Simulation summary

DFT (r2SCAN) run on VAlF5 (Immm), (001) surface, 7.6 Å film finished: calculated band gap Eg = 2.39 eV
AM05 run on Cd3S2Se (Fdd2, orthorhombic), Se-site Te, 1 of 4 replaced (remark: doubtful: it includes the strain energy of another functional's geometry) finished: substitutional energy = 0.51 eV
DFT (PBEsol) run on In3S4 (P-1, triclinic), S-site Se (5-fold site), 1 of 20 replaced finished: DOS within ~0.4 eV of EF = 0.203 states/eV per atom
r2SCAN+D3(BJ) run on calcium aluminum silicon nitride(100) surface (P21, monoclinic), 4.9 Å thick film finished: ionization energy = 3.43 eV
hybrid DFT (HSE06) run on AgAl4 (I4/m, tetragonal), Al-site Ni (site 1 of 2), 1 of 32 replaced finished: DOS within ~0.4 eV of EF = 0.291 states/eV per atom
r2SCAN-L run on Cr2NiB2 (P4/mbm, tetragonal) finished: DOS within ~0.4 eV of EF = 0.744 states/eV per atom
r2SCAN+D3(BJ) run on In3Se4 (R-3m, rhombohedral), nanosheet, 1L finished: DOS within ~0.2 eV of EF = 0.163 states/eV per atom
HSEsol run on Ca2Hf3O8 (C2/m, monoclinic) finished: calculated band gap Eg = 5.75 eV